Simulation summary

r2SCAN run on KZnP [P6₃/mmc, no. 194] finished: ρ_calc = 3.10 g/cm3
r2SCAN run on NaAl₃P₂S₂ [P4̄m2, no. 115] finished: ρ_calc = 2.19 g/cm3, energy relative to competing phases = 40 meV/atom, cohesive energy per atom = 4.11 eV per atom
a learned potential, Reuss's bound at 300 K, on a structure that the potential relaxed and DFT didn't run on NiPtAl₃ [P3̄m1, no. 164] finished: MLIP-predicted bulk modulus (Reuss average) at 300 K = 146.7 GPa
r2SCAN run on monoclinic sodium hexafluoroscandate finished: ρ_calc = 2.93 g/cm3, cohesive energy per atom = 4.77 eV per atom; vs observed: density 2.87 g/cm³ (β, X-ray density, X-ray diffraction)